First-principles data

1. Ag2GeTe2Se (Cmc21, No. 36): r²SCAN shear modulus 13 GPa, modulus of elasticity in tension 36 GPa
2. SrZn2N2 (P-3m1, No. 164): Boltzmann equation in the hybrid HSE06 fractional contribution of the wave-like channel to κph at T = 300 K (BTE, HSE06 force constants) 2.64 %, HSE06 anisotropy ratio (max/min) of the lattice thermal conductivity at 300 K 1, smallest eigenvalue of the HSE06 κl tensor at 300 K 9.20 W/m-K, mean fractional phonon linewidth ⟨Γ/ω⟩ at T = 300 K from HSE06 2.9 %, average lattice thermal conductivity at 300 K from the Boltzmann transport equation (HSE06) 9.22 W/m-K
3. SrGa3Ge (I4mm, No. 107): r2SCAN+rVV10 bulk modulus B0 60 GPa
4. MgHgS2 (P-4m2, No. 115): perturbation theory (r2SCAN) clamped-ion permittivity ε∞ used for AMSET transport calculations 5.6
5. CdZnS2 (Pmn21): r2SCAN+rVV10 net spin moment 0.0 μ_B/atom
6. YSiB (P-6m2, No. 187): r²SCAN calculated VBM–CBM gap 0.0 eV
7. ZnMnSnO4 (P4122, No. 91): r2SCAN+U crystal density 5.93 g cm⁻³, energy relative to competing phases -2 meV per atom
8. Fe3B4 (110) (Immm, No. 71): r²SCAN surface energy per unit area 2.1 J/m²
9. Tl2SiSe3 (P-1, No. 2): r2SCAN's bands fitted to HSE06's (with spin-orbit coupling) Eg of the adopted band structure in HSE06 with spin-orbit interaction 1.95 eV
10. ScMo2O6 (101) (P42/mnm, No. 136): r²SCAN electron work function 5.3 eV
11. Cu3GaS4 (I-42m, No. 121): r²SCAN bulk modulus B0 88 GPa
12. CaCo2Si2 (103) (I4/mmm, No. 139), no spin: r²SCAN electron work function 3.9 eV
13. Cs2MnF5 (P4/mmm): r²SCAN mean atomic volume 22 A^3/atom
14. YAlCO (P63mc, No. 186): HSE calculated VBM–CBM gap 2.2 eV
15. Gd3CuO6 (P-1, No. 2): r2SCAN+U with the gap of HSE06, with independent particles k (film, λ = 248 nm) 0.28, film RI at 248 nm 2.09
16. MgHgCd2S4 (I-42m, No. 121): r²SCAN lattice thermal conductivity along the most conductive direction at 300 K (BTE, r2SCAN) 2.50 W/m-K
17. Cd2Si2AsP3 (101) (C2, No. 5): r²SCAN surface energy per unit area 0.8 J/m²
18. AgIn5Se4S4 (P-42m, No. 111): DD-r2SCANH with spin-orbit coupling lowest direct band-to-band transition energy minus band gap in DD-r2SCANH 0.16 eV
19. KIrS2 (R-3m): r2SCAN+rVV10 shear modulus 47 GPa, modulus of elasticity in tension 118 GPa
20. Pa3Sb (Pm-3m, No. 221): r²SCAN mean atomic volume 24 A^3/atom
21. Sc2NiP (Amm2): r²SCAN r2SCAN electron-phonon resistivity at 300 K in the lowest-resistivity direction, including any SOC correction 26.41 μΩ-cm
22. Mg3UN4 (Cmmm, No. 65): Meep, on r2SCAN with the gap of HSE06 wire-grid PER at 365 nm 3.9 dB, WGP transmission T (λ = 365 nm) 90 %
23. Y6WO12 (R-3, No. 148): DD-r2SCANH with spin-orbit coupling lowest direct band-to-band transition energy minus band gap in DD-r2SCANH 0.06 eV
24. Ti2Bi (I4/mmm, No. 139), no spin: r2SCAN+rVV10 crystal density 8.38 g cm⁻³, cohesive energy (E_coh) 4.34 eV/atom, electronic DOS g(EF) 1.03 per eV per atom